{"compound": "α-cristobalite SiO2(101) with a single-silanol density of 4.9 nm⁻²", "system": "reaction O-Al(OMe)2* + H2O → O-Al(OH)(OMe)* + MeOH (co-reactant's ligand exchange; following O-H* + Al(OMe)3 → O-Al(OMe)2* + MeOH; the grafted Al is bonded to one O and one OH of the surface), 1.63 nm² cell", "method": "HSE06-D3(BJ)//r2SCAN+rVV10 with a ωB97M-V cluster correction", "remark": "r2SCAN+rVV10 missed its lab check on barriers", "activation barrier (from the adsorbed state) [eV]": 0.44, "transition-state energy (relative to the separated reactants) [eV]": -0.48, "reverse barrier (from the adsorbed products) [eV]": 0.22}